Relaxed structures from a DFT study of B at the coincidence interface of Ru(0001) with two sheets of graphene

They can include metastable forms and reference structures, such as a clean host or a free molecule. Learned potentials proposed many of the starting structures, and made any amorphous part.

A periodic cell (BRu96), relaxed in r2SCAN+rVV10:
97
Lattice="10.7872 0 0 -5.3936 9.342 0 0 0 12.7525" pbc="T T T"
Ru -0.097 1.502 0.999
Ru 2.79 1.502 1
Ru -1.372 3.905 1.05
Ru 4.065 3.904 1.05
Ru 1.347 4.001 0.999
Ru -4.047 8.539 1.05
Ru 5.391 1.553 1.061
Ru 8.091 1.552 1.062
Ru 6.74 3.89 1.062
Ru -2.697 6.229 1.061
Ru 0.004 6.228 1.061
Ru 2.69 6.228 1.062
Ru 5.39 6.229 1.062
Ru -1.347 8.566 1.062
Ru 1.347 8.563 1.061
Ru 4.041 8.567 1.062
B 1.346 2.335 2.125
Ru 4.065 0.766 3.201
Ru 6.74 0.781 3.189
Ru 9.415 0.767 3.201
Ru 5.389 3.119 3.189
Ru 8.089 3.119 3.19
Ru -1.354 5.447 3.19
Ru 4.046 5.446 3.19
Ru 1.346 5.474 3.201
Ru 6.74 5.45 3.19
Ru -2.704 7.785 3.19
Ru -0.004 7.784 3.19
Ru 2.696 7.784 3.189
Ru 5.396 7.785 3.189
Ru 1.346 0.67 3.252
Ru -0.097 3.169 3.251
Ru 2.79 3.169 3.252
Ru -0.012 1.55 5.332
Ru 2.705 1.55 5.332
Ru 5.395 1.556 5.319
Ru 8.086 1.556 5.319
Ru 1.347 3.904 5.332
Ru 6.74 3.892 5.318
Ru -2.698 6.228 5.317
Ru -0.002 6.231 5.319
Ru 2.696 6.231 5.319
Ru 5.391 6.228 5.317
Ru -1.348 8.561 5.319
Ru 1.347 8.563 5.31
Ru 4.04 8.561 5.319
Ru -1.368 3.903 5.352
Ru 4.062 3.903 5.353
Ru -4.047 8.543 5.353
Ru 1.346 0.778 7.442
Ru 4.046 0.777 7.44
Ru 6.74 0.777 7.439
Ru 9.433 0.777 7.44
Ru -0.003 3.115 7.442
Ru 2.695 3.115 7.442
Ru 5.396 3.114 7.443
Ru 8.084 3.114 7.444
Ru -1.352 5.454 7.443
Ru 1.346 5.454 7.439
Ru 4.045 5.454 7.443
Ru 6.74 5.45 7.441
Ru -2.696 7.782 7.443
Ru -0.001 7.786 7.439
Ru 2.693 7.786 7.439
Ru 5.389 7.782 7.443
Ru -0.002 1.556 9.562
Ru 2.696 1.556 9.562
Ru 5.396 1.557 9.56
Ru 8.084 1.558 9.56
Ru -1.353 3.894 9.563
Ru 1.347 3.893 9.561
Ru 4.047 3.894 9.563
Ru 6.74 3.894 9.565
Ru -2.7 6.227 9.565
Ru -0.005 6.231 9.56
Ru 2.698 6.231 9.56
Ru 5.394 6.227 9.565
Ru -4.047 8.56 9.564
Ru -1.349 8.559 9.56
Ru 1.347 8.563 9.562
Ru 4.042 8.559 9.56
Ru 1.346 0.768 11.672
Ru 4.061 0.768 11.651
Ru 6.74 0.779 11.686
Ru 9.418 0.768 11.651
Ru -0.012 3.121 11.672
Ru 2.704 3.121 11.672
Ru 5.394 3.115 11.684
Ru 8.085 3.115 11.685
Ru -1.353 5.453 11.685
Ru 1.346 5.47 11.651
Ru 4.046 5.452 11.685
Ru 6.74 5.45 11.694
Ru -2.698 7.782 11.685
Ru -0.003 7.785 11.686
Ru 2.695 7.785 11.686
Ru 5.391 7.782 11.685

A periodic cell (BRu95), relaxed in r2SCAN+rVV10:
96
Lattice="10.7872 0 0 -5.3936 9.342 0 0 0 12.7525" pbc="T T T"
Ru 2.721 1.533 1.083
Ru 5.381 1.54 1.083
Ru 8.095 1.552 1.083
B -0.497 1.83 1.081
Ru -1.349 3.873 1.082
Ru 1.379 3.859 1.083
Ru 4.061 3.875 1.082
Ru 6.759 3.873 1.082
Ru -2.697 6.232 1.082
Ru 0.018 6.205 1.083
Ru 2.711 6.21 1.083
Ru 5.408 6.209 1.083
Ru -4.022 8.541 1.083
Ru -1.322 8.539 1.082
Ru 1.367 8.544 1.082
Ru 4.081 8.54 1.082
Ru 1.351 0.768 3.191
Ru 4.069 0.752 3.212
Ru 6.756 0.761 3.205
Ru 9.492 0.78 3.164
Ru 0.018 3.053 3.164
Ru 2.717 3.091 3.205
Ru 5.409 3.096 3.211
Ru 8.101 3.098 3.214
Ru -1.335 5.432 3.205
Ru 1.367 5.43 3.206
Ru 4.061 5.431 3.212
Ru 6.757 5.432 3.212
Ru -2.67 7.764 3.211
Ru 0.022 7.763 3.211
Ru 2.715 7.764 3.206
Ru 5.416 7.764 3.205
Ru 0.018 1.536 5.317
Ru 2.711 1.532 5.324
Ru 5.413 1.537 5.336
Ru 8.115 1.531 5.327
Ru -1.322 3.868 5.325
Ru 1.36 3.868 5.323
Ru 4.061 3.869 5.331
Ru 6.763 3.87 5.333
Ru -2.679 6.207 5.335
Ru 0.02 6.204 5.334
Ru 2.714 6.208 5.334
Ru 5.413 6.211 5.332
Ru -4.025 8.548 5.324
Ru -1.328 8.542 5.335
Ru 1.37 8.543 5.334
Ru 4.063 8.55 5.322
Ru 1.362 0.761 7.458
Ru 4.063 0.76 7.459
Ru 6.763 0.76 7.458
Ru 9.463 0.759 7.459
Ru 0.021 3.088 7.459
Ru 2.711 3.09 7.459
Ru 5.412 3.094 7.459
Ru 8.114 3.091 7.458
Ru -1.33 5.425 7.458
Ru 1.369 5.425 7.459
Ru 4.063 5.43 7.458
Ru 6.761 5.43 7.458
Ru -2.681 7.765 7.459
Ru 0.021 7.763 7.459
Ru 2.719 7.766 7.458
Ru 5.412 7.769 7.459
Ru 0.018 1.536 9.601
Ru 2.712 1.532 9.592
Ru 5.412 1.537 9.582
Ru 8.115 1.532 9.591
Ru -1.323 3.868 9.591
Ru 1.36 3.868 9.595
Ru 4.061 3.869 9.586
Ru 6.764 3.87 9.584
Ru -2.679 6.207 9.582
Ru 0.02 6.204 9.584
Ru 2.715 6.208 9.583
Ru 5.413 6.211 9.586
Ru -4.024 8.548 9.593
Ru -1.327 8.541 9.583
Ru 1.371 8.543 9.584
Ru 4.063 8.55 9.595
Ru 1.351 0.769 11.726
Ru 4.069 0.752 11.705
Ru 6.757 0.761 11.711
Ru 2.717 3.091 11.712
Ru 5.409 3.095 11.706
Ru 8.102 3.098 11.703
Ru -1.334 5.431 11.712
Ru 1.367 5.43 11.711
Ru 4.061 5.432 11.704
Ru 6.757 5.432 11.706
Ru -2.67 7.764 11.706
Ru 0.023 7.762 11.706
Ru 2.715 7.764 11.711
Ru 5.416 7.764 11.712
Ru 9.492 0.78 11.753
Ru 0.018 3.053 11.753

A periodic cell (BC64Ru90), relaxed in r2SCAN+rVV10 with the first 45 atoms held:
155
Lattice="9.4387 2.3355 0 -6.7419 7.0064 0 -5.3935 1.557 21.6788" pbc="T T T"
C 0.652 2.34 15.32
C -6.762 7.011 15.32
C -4.403 7.597 15.32
C -5.752 7.985 15.275
C -1.706 1.754 15.358
C -3.054 2.145 15.386
C -0.696 2.728 15.373
C 3.01 2.925 15.358
C 1.661 3.314 15.373
C -3.391 3.509 15.397
C 5.372 3.507 15.397
C -4.739 3.899 15.386
C 4.023 3.898 15.386
C -5.076 5.262 15.358
C 3.686 5.261 15.397
C -6.424 5.65 15.373
C -4.065 6.236 15.373
C -8.11 7.398 15.373
C -3.393 8.57 15.373
C -1.033 4.089 15.487
C -2.381 4.481 15.474
C 1.326 4.673 15.488
C 2.339 5.649 15.474
C -2.72 5.847 15.488
C 2.005 7.013 15.487
C -2.046 8.182 15.487
C 0.319 8.764 15.488
C -1.033 9.153 15.474
C -0.021 5.062 15.56
C -0.358 6.428 15.624
C -1.71 6.819 15.56
C 0.657 7.403 15.56
Ru -3.054 1.765 18.671
Ru -7.096 4.091 18.667
Ru -4.411 4.089 18.671
Ru -1.71 4.089 18.667
Ru 1.001 4.087 18.668
Ru 3.694 4.088 18.671
Ru -8.449 6.44 18.668
Ru -5.756 6.429 18.675
Ru -3.065 6.421 18.668
Ru -0.358 6.428 18.653
Ru -7.097 8.766 18.675
Ru -4.402 8.759 18.675
Ru -1.707 8.768 18.667
Ru -0.358 0.203 1.17
Ru -1.708 2.539 1.165
Ru 0.991 2.54 1.166
Ru 3.689 2.54 1.168
Ru 6.384 2.54 1.167
Ru -3.054 4.871 1.163
Ru -0.358 4.874 1.181
Ru 2.34 4.872 1.163
Ru 5.036 4.873 1.161
Ru -4.403 7.21 1.167
Ru -1.704 7.21 1.164
Ru 0.99 7.208 1.163
Ru 3.689 7.207 1.167
Ru 0.992 0.982 3.305
Ru -3.052 3.315 3.307
Ru -0.357 3.317 3.301
Ru 2.337 3.316 3.303
Ru 5.036 3.317 3.305
Ru 7.732 3.317 3.301
Ru -4.405 5.652 3.294
Ru -1.706 5.651 3.298
Ru 0.992 5.652 3.299
Ru 3.692 5.651 3.297
Ru -3.057 7.99 3.298
Ru -0.358 7.989 3.302
Ru 2.342 7.99 3.296
Ru -1.705 2.543 5.44
Ru 0.993 2.543 5.44
Ru 3.681 2.537 5.441
Ru 6.388 2.536 5.44
Ru -3.068 4.861 5.42
Ru -0.357 4.871 5.441
Ru 2.354 4.86 5.417
Ru 5.041 4.874 5.439
Ru -7.101 7.209 5.436
Ru -4.401 7.207 5.436
Ru -1.703 7.218 5.419
Ru 0.989 7.222 5.419
Ru 3.688 7.207 5.435
Ru -1.71 5.649 7.533
Ru 1.003 5.647 7.526
Ru -1.695 0.979 7.573
Ru -3.044 3.311 7.574
Ru 2.336 3.307 7.574
Ru 5.032 3.302 7.562
Ru -0.366 3.357 7.591
Ru -4.399 5.657 7.567
Ru 3.68 5.655 7.565
Ru -5.762 7.986 7.553
Ru -3.047 7.987 7.565
Ru -0.354 7.988 7.576
Ru 2.345 7.969 7.563
B -0.35 5.13 9.126
Ru 0.951 2.545 9.623
Ru 2.319 4.843 9.625
Ru -5.7 4.861 9.64
Ru -3.044 4.869 9.618
Ru 5.007 4.864 9.58
Ru -7.104 7.146 9.607
Ru -1.672 7.147 9.586
Ru 0.966 7.126 9.584
Ru -4.406 7.253 9.595
Ru -0.326 9.57 9.622
Ru -1.714 2.538 9.65
Ru 3.727 2.504 9.659
C -4.46 2.489 11.806
C -5.476 6.566 11.825
C -4.44 7.527 11.834
C -4.799 8.909 11.842
C -1.763 1.718 11.89
C 0.598 2.319 11.901
C 2.957 2.876 11.859
C 5.319 3.443 11.856
C -5.139 5.201 11.878
C 3.611 5.215 11.92
C -6.846 6.952 11.856
C -9.52 7.711 11.914
C -7.159 8.331 11.859
C -2.438 9.464 11.918
C -2.079 3.083 12.044
C -3.434 3.467 11.956
C -6.168 4.244 11.998
C 2.592 4.257 11.957
C -3.761 4.822 11.991
C -7.85 5.984 12.181
C 1.926 6.964 12.243
C -3.098 7.14 12.153
C -2.097 8.108 12.209
C 0.249 8.701 12.24
C 0.262 3.662 12.254
C -1.078 4.041 12.338
C 1.261 4.632 12.283
C -2.758 5.785 12.254
C 0.93 5.988 12.441
C -0.757 7.736 12.419
C -1.423 5.394 12.473
C -0.417 6.373 12.547
Ru -4.403 2.535 20.719
Ru -1.708 2.54 20.715
Ru -5.754 4.873 20.712
Ru -3.055 4.87 20.712
Ru -0.358 4.873 20.707
Ru 2.34 4.872 20.712
Ru -9.798 7.208 20.713
Ru -7.1 7.205 20.712
Ru -4.404 7.203 20.712
Ru -1.704 7.206 20.708
Ru 0.989 7.207 20.708
Ru -5.75 9.545 20.714
Ru -3.051 9.543 20.715

A periodic cell (BC64Ru90), relaxed in r2SCAN+rVV10 with the first 45 atoms held:
155
Lattice="9.4387 2.3355 0 -6.7419 7.0064 0 -5.3935 1.557 21.6788" pbc="T T T"
C 0.652 2.34 15.32
C -6.762 7.011 15.32
C -4.403 7.597 15.32
C -5.752 7.985 15.275
C -1.706 1.754 15.358
C -3.054 2.145 15.386
C -0.696 2.728 15.373
C 3.01 2.925 15.358
C 1.661 3.314 15.373
C -3.391 3.509 15.397
C 5.372 3.507 15.397
C -4.739 3.899 15.386
C 4.023 3.898 15.386
C -5.076 5.262 15.358
C 3.686 5.261 15.397
C -6.424 5.65 15.373
C -4.065 6.236 15.373
C -8.11 7.398 15.373
C -3.393 8.57 15.373
C -1.033 4.089 15.487
C -2.381 4.481 15.474
C 1.326 4.673 15.488
C 2.339 5.649 15.474
C -2.72 5.847 15.488
C 2.005 7.013 15.487
C -2.046 8.182 15.487
C 0.319 8.764 15.488
C -1.033 9.153 15.474
C -0.021 5.062 15.56
C -0.358 6.428 15.624
C -1.71 6.819 15.56
C 0.657 7.403 15.56
Ru -3.054 1.765 18.671
Ru -7.096 4.091 18.667
Ru -4.411 4.089 18.671
Ru -1.71 4.089 18.667
Ru 1.001 4.087 18.668
Ru 3.694 4.088 18.671
Ru -8.449 6.44 18.668
Ru -5.756 6.429 18.675
Ru -3.065 6.421 18.668
Ru -0.358 6.428 18.653
Ru -7.097 8.766 18.675
Ru -4.402 8.759 18.675
Ru -1.707 8.768 18.667
Ru -0.358 0.202 1.169
Ru -1.709 2.536 1.166
Ru 0.989 2.536 1.169
Ru 3.686 2.538 1.165
Ru 6.384 2.538 1.163
Ru -3.056 4.871 1.164
Ru -0.36 4.872 1.169
Ru 2.339 4.871 1.162
Ru 5.035 4.872 1.171
Ru -4.404 7.208 1.169
Ru -1.707 7.207 1.168
Ru 0.99 7.207 1.167
Ru 3.688 7.208 1.165
Ru 0.991 0.979 3.31
Ru -3.057 3.315 3.3
Ru -0.36 3.313 3.3
Ru 2.337 3.315 3.298
Ru 5.037 3.315 3.298
Ru 7.732 3.317 3.301
Ru -4.399 5.649 3.302
Ru 0.987 5.649 3.296
Ru 3.687 5.649 3.298
Ru -1.707 5.651 3.301
Ru -3.055 7.985 3.297
Ru -0.357 7.982 3.297
Ru 2.338 7.987 3.297
Ru -1.713 2.532 5.437
Ru 0.991 2.543 5.437
Ru 3.674 2.536 5.42
Ru 6.404 2.531 5.416
Ru -3.062 4.874 5.438
Ru -0.361 4.869 5.44
Ru 2.328 4.859 5.42
Ru 5.036 4.872 5.434
Ru -7.106 7.207 5.437
Ru -4.396 7.201 5.438
Ru -1.707 7.209 5.437
Ru 0.993 7.204 5.435
Ru 3.695 7.221 5.416
Ru 5.043 3.298 7.518
Ru 3.675 5.656 7.519
Ru -5.747 7.985 7.547
Ru -1.7 0.982 7.577
Ru -3.081 3.302 7.578
Ru -0.378 3.314 7.567
Ru 2.338 3.313 7.573
Ru -1.704 5.638 7.585
Ru -4.398 5.652 7.579
Ru 1.001 5.655 7.583
Ru -3.048 8.004 7.562
Ru -0.365 7.985 7.581
Ru 2.35 7.974 7.563
B 4.873 4.774 9.046
Ru 0.936 2.543 9.604
Ru -3.082 4.864 9.628
Ru -0.328 4.882 9.599
Ru 2.41 4.857 9.609
Ru -7.061 7.154 9.604
Ru -1.712 7.182 9.594
Ru 0.973 7.228 9.594
Ru -4.366 7.264 9.608
Ru -0.346 9.579 9.613
Ru -1.746 2.544 9.668
Ru 3.746 2.606 9.651
Ru -5.727 4.829 9.655
C 0.677 2.387 11.837
C -5.395 6.635 11.818
C -6.769 7.02 11.841
C -4.361 7.598 11.839
C -7.085 8.397 11.821
C -4.713 8.98 11.816
C -1.695 1.781 11.901
C 3.043 2.949 11.9
C -5.059 5.268 11.898
C -2.012 3.148 12.008
C -6.082 4.311 12.021
C 2.689 4.329 12.006
C -3.686 4.885 11.997
C -9.456 7.792 12.011
C -2.357 9.547 12.023
C -4.383 2.555 12.11
C -3.372 3.521 12.06
C 5.388 3.532 12.08
C 3.714 5.282 12.078
C 0.343 3.744 12.15
C -0.997 4.125 12.23
C -2.683 5.856 12.243
C -7.775 6.053 12.158
C 2.004 7.037 12.242
C -3.019 7.21 12.151
C -2.019 8.181 12.242
C 1.347 4.711 12.251
C 0.323 8.774 12.254
C -1.344 5.471 12.444
C 1.011 6.063 12.451
C -0.68 7.807 12.453
C -0.338 6.447 12.56
Ru -4.403 2.536 20.717
Ru -1.707 2.538 20.714
Ru -5.754 4.87 20.714
Ru -3.056 4.869 20.712
Ru -0.358 4.875 20.706
Ru 2.34 4.872 20.711
Ru -9.798 7.208 20.712
Ru -7.102 7.207 20.714
Ru -4.403 7.204 20.714
Ru -1.704 7.204 20.706
Ru 0.986 7.205 20.706
Ru -5.751 9.543 20.714
Ru -3.053 9.541 20.713

A periodic cell (BC64Ru90), relaxed in r2SCAN+rVV10 with the first 45 atoms held:
155
Lattice="9.4387 2.3355 0 -6.7419 7.0064 0 -5.3935 1.557 21.6788" pbc="T T T"
C 0.652 2.34 15.32
C -6.762 7.011 15.32
C -4.403 7.597 15.32
C -5.752 7.985 15.275
C -1.706 1.754 15.358
C -3.054 2.145 15.386
C -0.696 2.728 15.373
C 3.01 2.925 15.358
C 1.661 3.314 15.373
C -3.391 3.509 15.397
C 5.372 3.507 15.397
C -4.739 3.899 15.386
C 4.023 3.898 15.386
C -5.076 5.262 15.358
C 3.686 5.261 15.397
C -6.424 5.65 15.373
C -4.065 6.236 15.373
C -8.11 7.398 15.373
C -3.393 8.57 15.373
C -1.033 4.089 15.487
C -2.381 4.481 15.474
C 1.326 4.673 15.488
C 2.339 5.649 15.474
C -2.72 5.847 15.488
C 2.005 7.013 15.487
C -2.046 8.182 15.487
C 0.319 8.764 15.488
C -1.033 9.153 15.474
C -0.021 5.062 15.56
C -0.358 6.428 15.624
C -1.71 6.819 15.56
C 0.657 7.403 15.56
Ru -3.054 1.765 18.671
Ru -7.096 4.091 18.667
Ru -4.411 4.089 18.671
Ru -1.71 4.089 18.667
Ru 1.001 4.087 18.668
Ru 3.694 4.088 18.671
Ru -8.449 6.44 18.668
Ru -5.756 6.429 18.675
Ru -3.065 6.421 18.668
Ru -0.358 6.428 18.653
Ru -7.097 8.766 18.675
Ru -4.402 8.759 18.675
Ru -1.707 8.768 18.667
Ru -0.35 0.202 1.166
Ru -1.701 2.538 1.16
Ru 0.999 2.538 1.171
Ru 3.694 2.539 1.166
Ru 6.389 2.538 1.165
Ru -3.048 4.872 1.177
Ru -0.353 4.872 1.164
Ru 2.347 4.873 1.162
Ru 5.042 4.873 1.159
Ru -4.394 7.209 1.165
Ru -1.7 7.209 1.163
Ru 1 7.208 1.166
Ru 3.697 7.206 1.166
Ru 1.003 0.981 3.301
Ru -3.044 3.316 3.298
Ru -0.346 3.316 3.296
Ru 2.351 3.318 3.303
Ru 5.045 3.314 3.295
Ru 7.744 3.313 3.295
Ru -4.39 5.651 3.297
Ru -1.696 5.652 3.298
Ru 1.006 5.653 3.295
Ru 3.698 5.654 3.305
Ru -3.047 7.987 3.306
Ru -0.344 7.99 3.292
Ru 2.351 7.984 3.299
Ru -1.68 2.534 5.412
Ru 1.002 2.538 5.438
Ru 3.701 2.537 5.441
Ru 6.4 2.538 5.433
Ru -3.045 4.872 5.436
Ru -0.331 4.864 5.415
Ru 2.358 4.88 5.438
Ru 5.033 4.866 5.415
Ru -7.085 7.207 5.431
Ru -4.383 7.202 5.436
Ru -1.695 7.231 5.414
Ru 1.006 7.206 5.435
Ru 3.709 7.204 5.445
Ru -3.04 3.309 7.524
Ru -1.685 5.656 7.516
Ru -1.705 0.985 7.551
Ru -0.346 3.314 7.555
Ru 2.346 3.318 7.566
Ru 5.061 3.31 7.569
Ru -4.344 5.637 7.596
Ru 1.003 5.651 7.574
Ru 3.706 5.662 7.579
Ru -5.731 7.987 7.556
Ru -3.045 7.993 7.57
Ru -0.332 7.975 7.567
Ru 2.366 7.99 7.557
B -2.777 4.725 9.119
Ru 1.005 2.529 9.645
Ru -1.745 2.575 9.604
Ru 3.744 2.569 9.621
Ru -0.43 4.882 9.584
Ru 2.326 4.859 9.608
Ru 5.057 4.914 9.619
Ru -7.094 7.232 9.563
Ru -4.385 7.248 9.627
Ru -1.699 7.175 9.579
Ru 1.074 7.191 9.617
Ru -0.346 9.492 9.634
Ru -5.714 4.871 9.655
C -0.638 1.623 11.849
C 1.721 2.183 11.843
C 2.736 3.16 11.832
C -7.043 7.246 11.761
C -2.997 1.022 11.881
C -1.981 2.028 11.914
C 0.376 2.602 11.928
C 4.082 2.747 11.871
C -4.662 2.786 11.912
C 5.095 3.75 11.865
C -6.365 4.528 11.897
C 2.377 4.539 11.876
C 3.409 5.501 11.882
C -8.071 6.267 11.882
C -5.674 6.846 11.876
C -4.658 7.806 11.929
C -5.331 5.482 11.992
C 1.692 7.241 11.953
C 0.013 8.993 11.97
C -2.317 3.369 12.242
C -3.66 3.751 12.231
C 0.036 3.957 12.213
C 1.038 4.924 12.195
C -3.329 7.423 12.241
C -2.325 8.398 12.185
C -4 5.096 12.297
C 0.701 6.28 12.276
C -0.987 8.021 12.266
C -1.31 4.332 12.397
C -2.999 6.071 12.433
C -0.639 6.669 12.445
C -1.65 5.691 12.523
Ru -4.401 2.536 20.718
Ru -1.704 2.539 20.715
Ru -5.749 4.869 20.713
Ru -3.052 4.87 20.712
Ru -0.354 4.873 20.706
Ru 2.343 4.87 20.712
Ru -9.792 7.207 20.71
Ru -7.102 7.206 20.711
Ru -4.398 7.205 20.714
Ru -1.702 7.206 20.707
Ru 0.992 7.209 20.706
Ru -5.746 9.545 20.713
Ru -3.049 9.541 20.715

A periodic cell (BC64Ru90), relaxed in r2SCAN+rVV10 with the first 45 atoms held:
155
Lattice="9.4387 2.3355 0 -6.7419 7.0064 0 -5.3935 1.557 21.6788" pbc="T T T"
C 0.652 2.34 15.32
C -6.762 7.011 15.32
C -4.403 7.597 15.32
C -5.752 7.985 15.275
C -1.706 1.754 15.358
C -3.054 2.145 15.386
C -0.696 2.728 15.373
C 3.01 2.925 15.358
C 1.661 3.314 15.373
C -3.391 3.509 15.397
C 5.372 3.507 15.397
C -4.739 3.899 15.386
C 4.023 3.898 15.386
C -5.076 5.262 15.358
C 3.686 5.261 15.397
C -6.424 5.65 15.373
C -4.065 6.236 15.373
C -8.11 7.398 15.373
C -3.393 8.57 15.373
C -1.033 4.089 15.487
C -2.381 4.481 15.474
C 1.326 4.673 15.488
C 2.339 5.649 15.474
C -2.72 5.847 15.488
C 2.005 7.013 15.487
C -2.046 8.182 15.487
C 0.319 8.764 15.488
C -1.033 9.153 15.474
C -0.021 5.062 15.56
C -0.358 6.428 15.624
C -1.71 6.819 15.56
C 0.657 7.403 15.56
Ru -3.054 1.765 18.671
Ru -7.096 4.091 18.667
Ru -4.411 4.089 18.671
Ru -1.71 4.089 18.667
Ru 1.001 4.087 18.668
Ru 3.694 4.088 18.671
Ru -8.449 6.44 18.668
Ru -5.756 6.429 18.675
Ru -3.065 6.421 18.668
Ru -0.358 6.428 18.653
Ru -7.097 8.766 18.675
Ru -4.402 8.759 18.675
Ru -1.707 8.768 18.667
Ru -0.365 0.209 1.177
Ru -1.712 2.547 1.161
Ru 0.983 2.545 1.165
Ru 3.682 2.546 1.168
Ru 6.377 2.545 1.159
Ru -3.06 4.88 1.166
Ru -0.364 4.881 1.166
Ru 2.333 4.88 1.163
Ru 5.03 4.881 1.158
Ru -4.409 7.216 1.163
Ru -1.713 7.218 1.166
Ru 0.985 7.215 1.162
Ru 3.684 7.214 1.162
Ru 0.98 0.994 3.3
Ru -3.066 3.33 3.295
Ru -0.365 3.326 3.302
Ru 2.33 3.329 3.295
Ru 5.025 3.33 3.296
Ru 7.722 3.328 3.295
Ru -4.409 5.666 3.298
Ru -1.714 5.664 3.296
Ru 0.983 5.66 3.296
Ru 3.682 5.659 3.296
Ru -3.063 8.001 3.301
Ru -0.369 8.001 3.296
Ru 2.333 7.998 3.294
Ru 6.365 2.548 5.421
Ru -1.714 2.571 5.415
Ru 0.973 2.555 5.432
Ru 3.677 2.558 5.441
Ru -3.067 4.893 5.439
Ru -0.367 4.885 5.432
Ru 2.33 4.888 5.433
Ru 5.027 4.888 5.437
Ru -7.113 7.229 5.429
Ru -4.42 7.223 5.431
Ru -1.717 7.229 5.431
Ru 0.962 7.219 5.409
Ru 3.702 7.214 5.409
Ru -1.721 1.006 7.521
Ru 2.332 7.979 7.491
Ru -3.057 3.348 7.57
Ru -0.363 3.339 7.582
Ru 2.322 3.325 7.559
Ru 5.033 3.341 7.572
Ru -4.408 5.672 7.561
Ru -1.714 5.679 7.566
Ru 0.978 5.674 7.577
Ru 3.665 5.671 7.576
Ru -5.8 7.988 7.563
Ru -3.067 8.017 7.553
Ru -0.375 8.011 7.573
B -7.304 7.053 9.051
Ru 0.932 2.516 9.634
Ru -1.698 2.578 9.624
Ru -5.761 4.911 9.614
Ru -3.063 4.886 9.648
Ru -0.355 4.938 9.592
Ru 2.291 4.856 9.603
Ru 5.011 4.914 9.598
Ru -4.433 7.245 9.578
Ru -1.727 7.266 9.615
Ru 1.04 7.277 9.573
Ru -0.262 9.577 9.621
Ru 3.71 2.569 9.656
C -3.326 3.273 11.844
C 5.445 3.264 11.827
C 5.082 4.644 11.845
C -4.352 7.35 11.804
C -4.69 8.731 11.841
C -2.32 9.294 11.825
C 3.072 2.71 11.861
C -1.957 2.887 11.905
C -3.669 4.64 11.879
C -2.982 6.957 11.925
C -9.391 7.53 11.947
C -1.63 1.513 11.983
C 0.71 2.12 11.98
C -5.049 5.025 11.984
C -2.64 5.596 12.016
C -5.381 6.387 12.012
C -1.962 7.914 11.97
C 2.729 4.074 12.128
C 3.736 5.035 12.118
C -7.039 8.135 12.106
C 0.386 3.481 12.231
C -0.956 3.863 12.203
C -6.042 4.058 12.24
C -6.71 6.783 12.204
C 0.375 8.514 12.25
C -1.299 5.214 12.283
C -0.634 7.542 12.3
C 1.391 4.451 12.36
C -7.718 5.809 12.355
C 2.059 6.78 12.448
C 1.051 5.805 12.532
C -0.302 6.19 12.475
Ru -4.408 2.539 20.716
Ru -1.709 2.543 20.712
Ru -5.757 4.873 20.714
Ru -3.057 4.873 20.71
Ru -0.362 4.876 20.706
Ru 2.339 4.874 20.71
Ru -9.799 7.211 20.711
Ru -7.105 7.211 20.71
Ru -4.405 7.207 20.713
Ru -1.708 7.208 20.707
Ru 0.985 7.21 20.706
Ru -5.754 9.547 20.712
Ru -3.054 9.547 20.712
